Calculated properties

SOGGA predicts that FeSnNi₆ (P4/mmm) has an electronic density of states near the Fermi level (within about 0.4 eV) of 0.819 states/eV per atom, a spin polarisation of the electronic states near the Fermi level of -31.26 % and a max. atomic spin moment m_s of 2.895 μ_B.

SCAN gives LaScAl₄ (Pmma) an electronic density of states near the Fermi level (within about 0.4 eV) of 0.521 states/eV per atom.

vdW-DF-cx predicts that Sr2Mg2SiGa (P21/m) has an electronic density of states near the Fermi level (within about 0.4 eV) of 0.405 states/eV per atom.

HLE17 predicts that V2Sn3Se10 (P-3m1) (at 4 GPa) (remark: doubtful: the run may have ended in a false, metastable or unconverged electronic or spin state) has an electronic density of states near the Fermi level (within about 0.4 eV) of 0.352 states/eV per atom, a spin polarisation of the electronic states near the Fermi level of 61.85 % and a max. atomic spin moment m_s of 1.994 μ_B.

DFT (PBEsol) predicts that Cr₆Al₂GaB₆ (C2/m) (+2% biaxial strain in the (100) plane) has an electronic density of states near the Fermi level (within about 0.4 eV) of 0.608 states/eV per atom, an E_strain of 11.27 meV/atom and an average of the two in-plane principal stresses (tension taken as positive) of 9.924 GPa.

r2SCAN meta-GGA gives FeAg₂ (Pnma) an electronic density of states near the Fermi level (within about 0.4 eV) of 0.498 states/eV per atom, a spin polarisation of the electronic states near the Fermi level of -52.64 % and a max. atomic spin moment m_s of 2.965 μ_B.

r2SCAN+rVV10 predicts that Y₆Ag₄AlGa (C2/m) has an electronic density of states near the Fermi level (within about 0.4 eV) of 0.725 states/eV per atom.

r2SCAN meta-GGA predicts that Ti₂P (Pnma) (on the lattice of V2P) has an electronic density of states near the Fermi level (within about 0.4 eV) of 0.647 states/eV per atom.

r2SCAN+D3(BJ) predicts that ZrTaTi₂V₂Ru₂ (P4̄m2) has an electronic density of states near the Fermi level (within about 0.4 eV) of 0.741 states/eV per atom and a max. atomic spin moment m_s of 1.967 μ_B.

r2SCAN meta-GGA predicts that MnPd₅ (Amm2) (+0.75% uniaxial strain along [100]) has an electronic density of states near the Fermi level (within about 0.4 eV) of 1.195 states/eV per atom, an E_strain of 0.512 meV/atom and a uniaxial stress σ (positive in tension) of 1.225 GPa.

SOGGA11 gives CuGeSiP₃ (P1) (Cm order with 71% unlike pairs) an electronic density of states near the Fermi level (within about 0.4 eV) of 0.137 states/eV per atom.

r2SCAN+rVV10 gives SnPt₂MoS₈ (P2/m) an electronic density of states near the Fermi level (within about 0.4 eV) of 0.273 states/eV per atom.

r2SCAN meta-GGA gives MgLi₅Mn₃Ni₃ (Imm2) an electronic density of states near the Fermi level (within about 0.4 eV) of 0.471 states/eV per atom, a spin polarisation of the electronic states near the Fermi level of -41.62 % and a max. atomic spin moment m_s of 4.057 μ_B.

SG4 gives LiZrNiIn (P4222) an electronic density of states near the Fermi level (within about 0.4 eV) of 0.673 states/eV per atom and a total energy with respect to the F4̄3m-ordered phase of 242.9 meV/atom.

DFT-LDA predicts that TaSn₂PtTe₈ (P3m1) has an electronic density of states near the Fermi level (within about 0.4 eV) of 0.517 states/eV per atom.

TM predicts that Cd2SnGeAs4 (Fmm2) has an electronic density of states near the Fermi level (within about 0.4 eV) of 0.157 states/eV per atom.